| compound | space group | functional | result |
|---|---|---|---|
| Y4Al4O11 | P1 | Boltzmann equation in r2SCAN | coherence fraction κ_C/(κ_P + κ_C) at 600 K from r2SCAN BTE calculations 22.00 %; anisotropy factor κ_lat(max)/κ_lat(min) at T = 600 K from the BTE with the r2SCAN meta-GGA 1.33; r2SCAN BTE phonon thermal conductivity κ_ph in the direction of poorest heat conduction at 600 K 3.94 W/(m·K); mean ratio of phonon line width to phonon frequency at 600 K (DFT-BTE, r2SCAN) 3.80 %; average lattice thermal conductivity at 600 K (r2SCAN) 4.67 W/(m·K) |
| Lu3SbO7 | Cmcm | a fit to the RPA's screening (on r2SCAN's bands) | range-separation parameter μ 1.47 Å⁻¹ |